DFT results

[hybrid DFT (HSE06)] Ta₂Pd₅Ir₅ [P2/m], periodic 1/1 multilayer: atomic volume = 14.7 Å³ per atom
[DFT-PBEsol] BiInAsP [R3m], 1 + 1 superlattice: atomic volume = 23.4 Å³ per atom
[EAM (force field)] MoPdPt [Cmme], periodic 2/2 multilayer: atomic volume = 15.4 Å³ per atom
[SevenNet-0 (machine-learned potential)] LaScW₂Fe₂ [Pmna], periodic 2/2 multilayer (remark: doubtful: it relaxed to a cell whose proportions differ from the given one's by over 8%): atomic volume = 18.0 Å³ per atom
[DFT (r2SCAN)] LaPtGe₂ [Cmcm]: atomic volume = 21.2 Å³ per atom
[DFT-PBEsol] ordered ZnSn₀.₅Ge₀.₅As₂ [Pc], periodic 2/2 multilayer (remark: doubtful: a label or description may not fit the structure that was computed): atomic volume = 23.8 Å³ per atom
[hybrid DFT (HSE06)] ordered HfRuSi₀.₅Ge₀.₅ [P6̄m2], periodic 1/1 multilayer: atomic volume = 16.2 Å³ per atom
[PET-OMat-S (machine-learned potential)] VMoNi₄ [Pmmn], periodic 2/2 multilayer: atomic volume = 11.8 Å³ per atom
[DFT (r2SCAN)] ordered BaMo₀.₅W₀.₅O₄ [P2/c], periodic 2/2 multilayer: atomic volume = 16.8 Å³ per atom
[hybrid DFT (HSE06)] ordered Sr₀.₅Ca₀.₅O [R3̄m], periodic 1/1 multilayer: atomic volume = 15.5 Å³ per atom
[hybrid DFT (HSE06)] ordered Hf₀.₅Ti₀.₅V₃ [P2₁/m], periodic 2/2 multilayer: atomic volume = 14.8 Å³ per atom
[PET-MAD-S 1.6 (machine-learned potential)] Hf₃Ti₃Te₄Se₂ [R32], periodic 1/1 multilayer: atomic volume = 21.0 Å³ per atom
[DFT-PBEsol] Sn2MoWO8 [Imm2], 1 + 1 superlattice (remark: doubtful): atomic volume = 12.0 Å³ per atom
[DFT-PBEsol] Hf₂GaC [R3m]: atomic volume = 15.9 Å³ per atom
[hybrid DFT (HSE06)] ordered In₀.₂₅Al₀.₅Ga₀.₂₅As₀.₂₅P₀.₂₅Sb₀.₅ [P1], periodic 1/1 multilayer: atomic volume = 26.4 Å³ per atom
[hybrid DFT (HSE06)] CrMoP₂ [P6̄m2], periodic 4/4 multilayer: atomic volume = 13.0 Å³ per atom